First-principles data

With r²SCAN, we obtain for Pd_Cu at the (111) intrinsic stacking fault in copper (Cu) (space group Fm3̄m, #225) (remark: this method missed its lab check) a change in fault energy per 1% of sites, estimated for a dilute random solid solution of 0.3 mJ/m².